compound, symmetry, functional, enthalpy of formation [eV/atom]
monoclinic CdMgSe2, Cm, HSE06 hybrid DFT, -1.08
Pd4Ni2Si5Ge3, Cm, r2SCAN meta-GGA, -0.24
monoclinic In5N2As2Sb, Cm, r2SCAN meta-GGA, -0.05
tetragonal Ni12CoRh3, P4/mmm, PET-OMat-S (machine-learned potential), 0.03
orthorhombic PdNi2V4, Cmmm, MACE-MPA-0 (machine-learned potential), -0.10
tetragonal ZnNi2Sc, P4/mmm, DFT (PBEsol), -0.39
trigonal PtSnS2Te2, P3m1, r2SCAN+D3(BJ), -0.46
SnGe3STe3, Pm, DFT (PBEsol), -0.16